First-principles data

amorphous Si3N4 with 4.3 NH2 and 4.3 NH per nm², HfCl4 adsorbed on a full inhibitor layer of pivalic acid (bound by tBuCOOH + NH2* → C5H9O2* + NH3; 3.4 per nm²), less one molecule per cell,, 1.16 nm² cell, gas at 10 Pa
functional: transition-state theory on r²SCAN+rVV10
remark: not checked against measurements; one patch of a glass that a learned potential made; the slab has a lower form; with estimated vibrations
log10 of the equilibrium fractional coverage by the intact molecule at 250 °C, ignoring reactions: -1.3

dried amorphous SiO2, with strained, exposed Si and 1.4 free OH per nm², BCl3 adsorbed, 1.45 nm² cell, gas at 10 Pa
functional: transition-state theory on optB88-vdW//r²SCAN+rVV10
remark: not checked against measurements; one patch of a glass that a learned potential made; the slab has a lower form
log10 of the equilibrium fractional coverage by the intact molecule at 250 °C, ignoring reactions: -7.7

amorphous Al2O3 surface bearing 7.2 OH groups per nm², pinacolborane adsorbed, 1.11 nm² cell, gas at 10 Pa
functional: transition-state theory on optB88-vdW//r²SCAN+rVV10
remark: not checked against measurements; includes a surface proton's move; one patch of a glass that a learned potential made; the slab has a lower form
log10 of the equilibrium fractional coverage by the intact molecule at 250 °C, ignoring reactions: -2.6

clean Cu(111) surface, tricarbonyl(2,3-dimethylbutadiene)ruthenium adsorbed on a full inhibitor layer of aniline (bound by aniline → C6H6N* + ½ H2; 5.4 per nm²), 1.48 nm² cell, gas at 10 Pa
functional: transition-state theory on rev-vdW-DF2//r²SCAN+rVV10
remark: not checked against measurements; with estimated vibrations
log10 of the equilibrium fractional coverage by the intact molecule at 250 °C, ignoring reactions: -11.3

clean Ru(0001) surface, (2,4-dimethylpentadienyl)(ethylcyclopentadienyl)ruthenium adsorbed on a full inhibitor layer of bis(dimethylamino)dimethylsilane (bound by SiMe2(NMe2)2 → SiC6H17N2* + ½ H2; 1.9 per nm²), 1.57 nm² cell, gas at 10 Pa
functional: transition-state theory on optB88-vdW//r²SCAN+rVV10
remark: not checked against measurements; with estimated vibrations
log10 of the equilibrium fractional coverage by the intact molecule at 250 °C, ignoring reactions: -6.7

amorphous HfO2 surface bearing 6.7 OH groups per nm², MoCl5 adsorbed on a full inhibitor layer of 3-hexyne (bound by hexyne + H* → C6H11*; 2.5 per nm²), less one molecule per cell,, 1.19 nm² cell, gas at 10 Pa
functional: transition-state theory on rev-vdW-DF2//r²SCAN+rVV10
remark: not checked against measurements; one patch of a glass that a learned potential made; with estimated vibrations
log10 of the equilibrium fractional coverage by the intact molecule at 400 °C, ignoring reactions: -6.8

clean Mo(110) surface, MoO2Cl2 adsorbed on a full inhibitor layer of HCOOH (bound by HCOOH → CHO2* + ½ H2; 7.2 per nm²), less one molecule per cell,, 1.54 nm² cell, gas at 10 Pa
functional: transition-state theory on r²SCAN+rVV10
remark: not checked against measurements; with estimated vibrations
log10 of the equilibrium fractional coverage by the intact molecule at 400 °C, ignoring reactions: 0.0

clean W(110) surface, HfCl4 adsorbed on a full inhibitor layer of butyltrihydroxysilane (bound by Si(nBu)(OH)3 → SiC4H11O3* + ½ H2; 5.4 per nm²), less one molecule per cell,, 1.48 nm² cell, gas at 10 Pa
functional: transition-state theory on r²SCAN+rVV10
remark: not checked against measurements; the reference layer relaxed to a lower form; with estimated vibrations
log10 of the equilibrium fractional coverage by the intact molecule at 250 °C, ignoring reactions: -9.6